| Compound | Space group | System | Method | Remark | Surface energy [J/m2] |
|---|---|---|---|---|---|
| LaPd2SbP(100) surface | P4/nmm | 4.5 Å film | MS-B86bl | doubtful: it includes the strain energy of another functional's geometry | 0.80 |
| AuSnInSe3(110) surface | Cmcm | 11.5 Å film | r2SCAN+D3(BJ)-ATM | - | 0.46 |
| CaLaPTe | R3m | (11-20) surface, 10.8 Å film | PBEsol | - | 0.96 |
| SrPtGa(11-20) surface | P-6m2 | 6.5 Å film | PET-OMAD-S (machine-learned potential) | - | 0.91 |
| Y5PtAu4(110) surface | P4/mmm | 5.0 Å film | PBEsol | - | 1.08 |
| MAX-phase Mo2GaC(10-10) surface | - | 10.5 Å film | r²SCAN | - | 2.70 |
| Hf2RhZn(110) surface | P4/mmm | 9.3 Å film | r2SCAN+rVV10+SOC | doubtful: it includes the strain energy of another functional's geometry | 2.04 |
| CaY2Au2CuIn3(110) surface | Amm2 | 5.4 Å film | LDA | doubtful: it includes the strain energy of another functional's geometry | 1.45 |